formula  system  theory  remark  result
amorphous Al2O3 film surface with an areal OH density of 7.2/nm²  reaction [C5H7O2]* + Mo(CO)6 → [C5H7O2]Mo(CO)5* + CO at a full inhibitor layer of acetylacetone (enol) (bound by Hacac + OH* → C5H7O2* + H2O; 3.6 per nm²), 1.11 nm² periodic slab model  HSE06-D3(BJ)//r2SCAN+rVV10  not checked against measurements; one patch of a glass that a learned potential made; the slab has a lower form  ΔETS (vs. separated reactants) 0.79 eV; ΔE‡ (from the adsorbed state) 1.29 eV; E(adsorbed products) − E(separated reactants) 0.43 eV; E(separated products) − E(separated reactants) 0.44 eV
methylated amorphous SiO2 (a model of SiOCH), with 2.8 Si-CH3 and 1.4 OH per nm²  reaction O-H* + Ru(PhEt)(Et-chd) → O-Ru(PhEt)(Et-chd·H)* (Ru(PhEt)(Et-chd) = (1-ethyl-1,4-cyclohexadiene)(ethylbenzene)ruthenium) at a full inhibitor layer of butylphosphonic acid (bound by BuPO3H2 + OH* → PC4H10O3* + H2O; 0.7 per nm²), 1.45 nm² cell  rev-vdW-DF2//r2SCAN+rVV10  not checked against measurements; one patch of a glass that a learned potential made; the slab may have a lower form  ΔETS (vs. separated reactants) 1.00 eV; ΔE‡ (from the adsorbed state) 1.85 eV; shift of the transition-state energy by the inhibitor, inhibited less uninhibited surface, each at its best site 0.45 eV; E(adsorbed products) − E(separated reactants) 0.14 eV
clean TiN(100)  reaction [C4H9S]* + Ru(chd)(CO)3 → [C4H9S]Ru(chd)(CO)2* + CO (Ru(chd)(CO)3 = tricarbonyl(1,3-cyclohexadiene)ruthenium) at a full inhibitor layer of butanethiol (bound by BuSH → C4H9S* + ½ H2; 5.6 per nm²), 1.78 nm² periodic slab model  rev-vdW-DF2//r2SCAN+rVV10  not checked against measurements; from a constrained structure, not a true saddle; the reference layer relaxed to a lower form  ΔETS (vs. separated reactants) 5.62 eV
amorphous Ta2O5 film surface with an areal OH density of 4.7/nm²  reaction O-H* + MoO2Cl2 → O-MoO2Cl* + HCl, 1.27 nm² periodic slab model  ωB97M-V//r2SCAN+rVV10  r2SCAN+rVV10 missed its lab check on barriers; a higher saddle may lie on the way; a lower path may exist; a proton moves first, over the path's highest saddle; one patch of a glass that a learned potential made; other bonds change too; the slab has a lower form  transition-state energy (relative to the separated reactants, after a proton's move) -1.12 eV
a-Si3N4 with 4.3 NH2/nm² and 4.3 NH/nm²  reaction [C4H10N]H* + RuO4 → [C4H10N]ORuO2(OH)* at a full inhibitor layer of butylamine (bound by BuNH2 → C4H11N*; 1.7 per nm²), less one molecule per cell,, 1.16 nm² periodic slab model  rev-vdW-DF2//r2SCAN+rVV10  not checked against measurements; a higher saddle may lie on the way; a lower path may exist; an unconfirmed saddle; its edge-sharing tetrahedra may be unusually reactive; one patch of a glass that a learned potential made; the slab has a lower form  ΔETS (vs. separated reactants) 0.16 eV
amorphous HfO2 film surface with an areal OH density of 6.7/nm²  reaction O-H* + Hf(NMe2)4 → O-Hf(NMe2)3* + HNMe2 (Hf(NMe2)4 = tetrakis(dimethylamido)hafnium) at a full inhibitor layer of trichloro(propyl)silane (bound by Si(nPr)Cl3 + H* → SiC3H7Cl2* + HCl; 2.5 per nm²), 1.19 nm² periodic slab model  r2SCAN+rVV10  not checked against measurements; a higher saddle may lie on the way; a surface atom is drawn up, over an unknown barrier; an unconfirmed saddle; one patch of a glass that a learned potential made  ΔETS (vs. separated reactants) 0.99 eV; ΔE‡ (from the adsorbed state) 1.89 eV; shift of the transition-state energy by the inhibitor, inhibited less uninhibited surface, each at its best site 3.05 eV
Ru(0001) (clean surface)  reaction Hf(NMe2)4 → C8H23HfN4* + H* (by C-H scission; Hf(NMe2)4 = tetrakis(dimethylamido)hafnium) at a full inhibitor layer of 3-hexyne (bound by hexyne → C6H9* + ½ H2; 3.2 per nm²), less one molecule per cell,, 1.57 nm² periodic slab model  rev-vdW-DF2//r2SCAN+rVV10  not checked against measurements  ΔETS (vs. separated reactants) 0.47 eV; ΔE‡ (from the adsorbed state) 1.04 eV; shift of the transition-state energy by the inhibitor, inhibited less uninhibited surface, each at its best site 3.30 eV; E(adsorbed products) − E(separated reactants) 0.00 eV
bare Cu(111)  reaction HfCp2Cl2 → Hf(C5H5)2Cl* + Cl* (HfCp2Cl2 = dichlorobis(cyclopentadienyl)hafnium) at a full inhibitor layer of aniline (bound by aniline → C6H6N* + ½ H2; 5.4 per nm²), less one molecule per cell,, 1.48 nm² cell  optB88-vdW//r2SCAN+rVV10  not checked against measurements; a surface atom is drawn up, over an unknown barrier; from a constrained structure, not a true saddle  ΔETS (vs. separated reactants) 1.74 eV; ΔE‡ (from the adsorbed state) 2.57 eV; shift of the transition-state energy by the inhibitor, inhibited less uninhibited surface, each at its best site 2.07 eV
Si36O75H6 model of amorphous SiO2 with a 1:6 OH-to-Si ratio  reaction Si-O + HF → Si-F + H-O of one molecule with one Si-O bond, single reaction site picked for a low TS: breaking bond 1.61 Å, first shell of attacked Si 4 O, first shell of leaving O 2 Si, angle at leaving atom 130°  rev-vdW-DF2 on r2SCAN+rVV10 geometries  barely checked against measurements; the glass is a bond-switching model; probably about 0.2 eV too low, to judge by coupled cluster on molecules; the attacked bond doesn't fully break  transition-state energy relative to the gas-phase molecule and pristine glass 0.46 eV; energy barrier relative to the most stable pre-reaction complex at the bond 0.89 eV
vitreous CaMgSi2O6  reaction Ca-O + H2O → Ca-OH + H-O of one molecule with one Ca-O bond, at one 2.45 Å bond picked for a low transition state and for a low product, with the attacked Ca bonded to 5 O, and the leaving O to 1 Si, 1 Mg and 1 Ca at angles of 98° and 137° to the bond  rev-vdW-DF2 on r2SCAN+rVV10 geometries  barely checked against measurements; a learned potential made the glass; other bonds change too; probably about 0.2 eV too low, to judge by coupled cluster on molecules; the search is unsure in glasses with a metal  transition-state energy relative to the gas-phase molecule and pristine glass -0.25 eV; energy barrier relative to the most stable pre-reaction complex at the bond 0.23 eV
W(110) (clean surface)  reaction [CHO2]* + Hf(NMe2)4 → NMe2* + [CHO2]Hf(NMe2)3* (Hf(NMe2)4 = tetrakis(dimethylamido)hafnium) at a full inhibitor layer of HCOOH (bound by HCOOH → CHO2* + ½ H2; 7.4 per nm²), less one molecule per cell,, 1.48 nm² periodic slab model  rev-vdW-DF2//r2SCAN+rVV10  not checked against measurements; an unconfirmed saddle  ΔETS (vs. separated reactants) 1.31 eV; ΔE‡ (from the adsorbed state) 2.05 eV
vitreous MgSiO3  reaction Si-O + H2O → Si-OH + H-O of one molecule with one Si-O bond, minimum over the sampled bonds of this type  rev-vdW-DF2 on r2SCAN+rVV10 geometries  barely checked against measurements; a learned potential made the glass; probably about 0.2 eV too low, to judge by coupled cluster on molecules; the search is unsure in glasses with a metal; the attacked bond doesn't fully break  transition-state energy relative to the gas-phase molecule and pristine glass 0.10 eV